Computed values

r2SCAN+rVV10 gives isolated Re atom on free-standing monolayer octahedral (1T) PtSe2 with one Pt site vacant (where it lands from below) a Bader charge of Re of 0.97 e, a Re magnetic moment (Hirshfeld) of 2.12 μ_B, a net magnetic moment (spin) of 3 μ_B and a d_min(Re–Se) of 2.43 angstrom.
r²SCAN predicts that Re hopping between interstitial positions in Ta4N5 (I4/m) has a q_Bader(Re) at the transition state of 1.11 e, a transition-state rhenium magnetic moment of 0 μ_B, a saddle-point relaxation volume of 15.7 Å^3, a shortest Re–N separation in the transition-state geometry of 2.08 angstrom and a shortest Re–Ta separation in the transition-state geometry of 2.70 angstrom.
r²SCAN gives substitutional Re on the Ta site in amorphous Ni50Ta50 (mean over sites) (remark: a learned potential made the glass) a Bader charge of Re of -0.93 e, a Bader region volume of the Re atom of 19.1 Å^3, a magnetic moment of Re of 0 μ_B and a nearest-neighbor distance of Re of 2.50 angstrom.